First-principles data

At the r2SCAN+DMFT at 600 K with no U on the anions, paramagnetic, from the conductivity under 0.5 eV level, Ti9Mg7N16 (space group R-3m) shows a DMFT plasma energy from the partial conductivity sum rule with a cutoff of 0.5 eV of 2.87 eV.

According to r2SCAN+DMFT at 600 K with no U on the anions, paramagnetic, from the conductivity under 0.5 eV, Ti2N2F (space group I4/mmm) (double counting: following, bands: r2scan, kelvin: 600, wavelength: 633) has a DMFT plasma energy from the partial conductivity sum rule with a cutoff of 0.5 eV of 3.99 eV.